DFT results

r²SCAN run on Sr₂InGa [P2₁/m] finished: elastic constant (C11) = 56.3 GPa, elastic constant (C12) = 18.8 GPa, elastic constant (C13) = 15.3 GPa, elastic constant (C22) = 64.4 GPa, elastic constant (C23) = 24.3 GPa, elastic constant (C33) = 39.8 GPa
r²SCAN run on W₃CoB₄ [Pmm2] finished: elastic constant (C11) = 593 GPa, elastic constant (C12) = 202 GPa, elastic constant (C13) = 234 GPa, elastic constant (C22) = 569 GPa, elastic constant (C23) = 245 GPa, elastic constant (C33) = 551 GPa
r²SCAN+rVV10 run on C₁₁H₁₂AgBrN₂ [P1̄] finished: elastic constant (C44) = 8.4 GPa, elastic constant (C55) = 3.6 GPa, elastic constant (C66) = 5.7 GPa, elastic constant (C14) = -0.1 GPa, elastic constant (C15) = 2.0 GPa, elastic constant (C16) = 0.3 GPa
r²SCAN run on CaAg₂RhF₈ [P2/m] finished: elastic constant (C44) = 17.5 GPa, elastic constant (C55) = 18.6 GPa, elastic constant (C66) = 25.9 GPa, elastic constant (C15) = -7.9 GPa, elastic constant (C25) = -1.4 GPa, elastic constant (C35) = -0.1 GPa
r²SCAN run on ZrTi₅C₃ [C2/m] finished: elastic constant (C44) = 86.8 GPa, elastic constant (C55) = 126 GPa, elastic constant (C66) = 88.9 GPa, elastic constant (C15) = -2.4 GPa, elastic constant (C25) = 14.5 GPa, elastic constant (C35) = 4.8 GPa
r²SCAN+rVV10 run on HgCd₇Te₈ [F4̄3m] finished: elastic constant (C11) = 53.2 GPa, elastic constant (C12) = 37.5 GPa, elastic constant (C44) = 19.4 GPa
r²SCAN run on IrPt₆Zn [C2/m] finished: elastic constant (C11) = 368 GPa, elastic constant (C12) = 222 GPa, elastic constant (C13) = 193 GPa, elastic constant (C22) = 347 GPa, elastic constant (C23) = 216 GPa, elastic constant (C33) = 377 GPa
r²SCAN+U+rVV10 run on C₄H₆Mn₂O₆ [P2₁/c] finished: elastic constant (C11) = 67.3 GPa, elastic constant (C12) = 41.7 GPa, elastic constant (C13) = 19.7 GPa, elastic constant (C22) = 80.8 GPa, elastic constant (C23) = 27.6 GPa, elastic constant (C33) = 59.8 GPa
r²SCAN run on CuSe₃O₉ [Cc] finished: elastic constant (C46) = -0.8 GPa
r²SCAN run on ZnB₃O₄(OH)₃ [P2₁/c] finished: elastic constant (C11) = 138 GPa, elastic constant (C12) = 53.1 GPa, elastic constant (C13) = 51.6 GPa, elastic constant (C22) = 94.7 GPa, elastic constant (C23) = 40.6 GPa, elastic constant (C33) = 109 GPa
r²SCAN run on La₃Pt₈Ge₃ [C2/m] finished: elastic constant (C44) = 42.4 GPa, elastic constant (C55) = 36.3 GPa, elastic constant (C66) = 45.8 GPa, elastic constant (C15) = -22.8 GPa, elastic constant (C25) = 0.4 GPa, elastic constant (C35) = -8.8 GPa
r²SCAN+rVV10 run on C₂₆H₃₄Ag₂N₁₀O₆ [P1̄] finished: elastic constant (C11) = 51.5 GPa, elastic constant (C12) = 13.7 GPa, elastic constant (C13) = 11.6 GPa, elastic constant (C22) = 61.7 GPa, elastic constant (C23) = 8.7 GPa, elastic constant (C33) = 15.4 GPa
r²SCAN run on Sr₂Ag₃Al [Cm] finished: elastic constant (C46) = 6.6 GPa
r²SCAN+rVV10 run on C₁₂H₁₆CuN₂O₈ [P1̄] finished: elastic constant (C24) = 1.2 GPa, elastic constant (C25) = 4.3 GPa, elastic constant (C26) = -3.1 GPa, elastic constant (C34) = -2.2 GPa, elastic constant (C35) = 36.7 GPa, elastic constant (C36) = -4.5 GPa
r²SCAN run on hexagonal Mg₂Ni finished: elastic constant (C11) = 123 GPa, elastic constant (C12) = 45.7 GPa, elastic constant (C13) = 41.6 GPa, elastic constant (C33) = 132 GPa, elastic constant (C44) = 21.4 GPa
r²SCAN+rVV10 run on C14H22CoN4O10 [P-1] finished: elastic constant (C45) = -2.3 GPa, elastic constant (C46) = -2.6 GPa, elastic constant (C56) = 2.0 GPa
r²SCAN+rVV10 run on LaY2Se4 [Cmcm] finished: elastic constant (C11) = 124 GPa, elastic constant (C12) = 53.2 GPa, elastic constant (C13) = 43.1 GPa, elastic constant (C22) = 96.1 GPa, elastic constant (C23) = 50.6 GPa, elastic constant (C33) = 103 GPa
r²SCAN run on TiPd4Au2 [C2/m] finished: elastic constant (C11) = 233 GPa, elastic constant (C12) = 165 GPa, elastic constant (C13) = 129 GPa, elastic constant (C22) = 221 GPa, elastic constant (C23) = 162 GPa, elastic constant (C33) = 228 GPa
r²SCAN run on ScMg₂Ir [Cmcm] finished: elastic constant (C44) = 32.8 GPa, elastic constant (C55) = 53.7 GPa, elastic constant (C66) = 47.7 GPa
r²SCAN+rVV10 run on LiCaBi [Pnma] finished: elastic constant (C11) = 77.6 GPa, elastic constant (C12) = 19.2 GPa, elastic constant (C13) = 10.4 GPa, elastic constant (C22) = 80.2 GPa, elastic constant (C23) = 30.0 GPa, elastic constant (C33) = 50.6 GPa
r²SCAN run on LaYSi₃ [Cmcm] finished: elastic constant (C44) = 38.0 GPa, elastic constant (C55) = 84.7 GPa, elastic constant (C66) = 64.6 GPa
r²SCAN run on FeNi₆Sb [P4/mmm] finished: elastic constant (C11) = 288 GPa, elastic constant (C12) = 147 GPa, elastic constant (C13) = 149 GPa, elastic constant (C33) = 269 GPa, elastic constant (C44) = 104 GPa, elastic constant (C66) = 102 GPa
r²SCAN run on Y₃Ni₂Ga₇ [Cmmm] finished: elastic constant (C11) = 188 GPa, elastic constant (C12) = 67.4 GPa, elastic constant (C13) = 29.2 GPa, elastic constant (C22) = 172 GPa, elastic constant (C23) = 63.0 GPa, elastic constant (C33) = 172 GPa
r²SCAN run on Sc4Ni3Ru [P4/mmm] finished: elastic constant (C11) = 207 GPa, elastic constant (C12) = 75.5 GPa, elastic constant (C13) = 95.2 GPa, elastic constant (C33) = 170 GPa, elastic constant (C44) = 52.9 GPa, elastic constant (C66) = 51.4 GPa
r²SCAN run on Pr3RuO7 [Amm2] finished: elastic constant (C44) = 71.7 GPa, elastic constant (C55) = 53.4 GPa, elastic constant (C66) = 86.7 GPa
r²SCAN run on Co₃Ni₂Pt₂ [C2/m] finished: elastic constant (C11) = 359 GPa, elastic constant (C12) = 194 GPa, elastic constant (C13) = 133 GPa, elastic constant (C22) = 273 GPa, elastic constant (C23) = 190 GPa, elastic constant (C33) = 325 GPa
r²SCAN+rVV10 run on C8H7NO4S [P-1] finished: elastic constant (C44) = 17.1 GPa, elastic constant (C55) = 7.5 GPa, elastic constant (C66) = 5.3 GPa, elastic constant (C14) = 1.5 GPa, elastic constant (C15) = -4.3 GPa, elastic constant (C16) = 0.2 GPa
r²SCAN run on Sc₆RhIr₅ [Cmmm] finished: elastic constant (C44) = 83.8 GPa, elastic constant (C55) = 83.8 GPa, elastic constant (C66) = 60.6 GPa
r²SCAN run on ZrNbMn₄ [C2/m] finished: elastic constant (C11) = 200 GPa, elastic constant (C12) = 19.1 GPa, elastic constant (C13) = 51.7 GPa, elastic constant (C22) = 223 GPa, elastic constant (C23) = 23.3 GPa, elastic constant (C33) = 225 GPa
r²SCAN+U run on CoFe(PO4)2 [P1] finished: elastic constant (C45) = -5.3 GPa, elastic constant (C46) = 0.7 GPa, elastic constant (C56) = 9.5 GPa
r²SCAN run on CaCuAuGa₂ [I4̄m2] finished: elastic constant (C11) = 112 GPa, elastic constant (C12) = 41.6 GPa, elastic constant (C13) = 73.6 GPa, elastic constant (C33) = 119 GPa, elastic constant (C44) = 16.9 GPa, elastic constant (C66) = 18.6 GPa
r²SCAN run on Rb₂NaNpF₆ [P1̄] finished: elastic constant (C45) = 0.2 GPa, elastic constant (C46) = -0.3 GPa, elastic constant (C56) = 2.8 GPa